Simulation summary

- amorphous SiO2 with 4.1 OH per nm², reaction [C8H17O3P]H* + Ru(EtCp)2 → [C8H17O3P]Ru(EtCp)* + EtCpH (Ru(EtCp)2 = bis(ethylcyclopentadienyl)ruthenium) at a full inhibitor layer of octylphosphonic acid (bound by OctPO3H2 + OH* → PC8H18O3* + H2O; 4.1 per nm²), less one molecule per cell,, 1.45 nm² cell, gas at 10 Pa: transition-state theory on ωB97M-V//r²SCAN+rVV10 (remark: not checked against measurements; a higher saddle may lie on the way; from a constrained structure, not a true saddle; one patch of a glass that a learned potential made; the reference layer relaxed to a lower form; the slab has a lower form; with estimated vibrations) Arrhenius parameter Ea for the rate constant from the adsorbed state at 250 °C 3.02 eV, decadic logarithm of the rate coefficient in s⁻¹ for reaction out of the adsorbed state at 250 °C -18.1, log10 of the reverse rate constant in s⁻¹ at 250 °C 6.4
- amorphous HfO2 with 6.7 OH per nm², reaction Hf(NMe2)4 → HfC8H24N4(H)* (in which the surface's O-H bond parts, with what it took from the surface in brackets; Hf(NMe2)4 = tetrakis(dimethylamido)hafnium) at a full inhibitor layer of 1-hexyne (bound by BuCCH + OH* → C6H9* + H2O; 5.0 per nm²), 1.19 nm² cell, gas at 10 Pa: transition-state theory on rev-vdW-DF2//r²SCAN+rVV10 (remark: not checked against measurements; a higher saddle may lie on the way; an unconfirmed saddle; one patch of a glass that a learned potential made; the inhibitors move aside, over an unknown barrier; with estimated vibrations) Arrhenius parameter Ea for the rate constant from the adsorbed state at 250 °C 3.00 eV, decadic logarithm of the rate coefficient in s⁻¹ for reaction out of the adsorbed state at 250 °C -19.0, log10 of the site-normalised forward rate (s⁻¹) at 250 °C, reverse step neglected -30.2
- W (110), bare, reaction HfCl4 → HfCl3* + Cl* at a full inhibitor layer of 1-hexene (bound by BuCHCH2 → C6H11* + ½ H2; 3.4 per nm²), less one molecule per cell,, 1.48 nm² slab cell, gas phase at 10 Pa: transition-state theory on rev-vdW-DF2//r²SCAN+rVV10 (remark: not checked against measurements; from a constrained structure, not a true saddle; the inhibitors move aside, over an unknown barrier; the top may be a constrained point on the way into the layer; with estimated vibrations) Arrhenius parameter Ea for the rate constant from the adsorbed state at 250 °C 0.17 eV
- clean TiN(100), reaction [C2H3O2]* + Ru(cymene)(chd) → [C2H3O2]Ru(cymene)* + chd (Ru(cymene)(chd) = (1,3-cyclohexadiene)(p-cymene)ruthenium) at a full inhibitor layer of acetic acid (bound by AcOH → C2H3O2* + ½ H2; 5.6 per nm²), less one molecule per cell,, 1.78 nm² slab cell, gas phase at 10 Pa: transition-state theory on rev-vdW-DF2//r²SCAN+rVV10 (remark: not checked against measurements; a higher saddle may lie on the way; from a constrained structure, not a true saddle; with estimated vibrations) Arrhenius parameter Ea for the rate constant from the adsorbed state at 250 °C 3.78 eV, decadic logarithm of the rate coefficient in s⁻¹ for reaction out of the adsorbed state at 250 °C -23.8, log10 γ (γ = reaction probability per collision) at 250 °C -35.5